tetragonal AgPbF<sub>6</sub> (P4<sub>2</sub>/m)
functional: r2SCAN
net moment: 0.12 μB per atom

Tl2MgO2 (R-3m)
functional: r2SCAN+rVV10
net moment: 0.00 μB per atom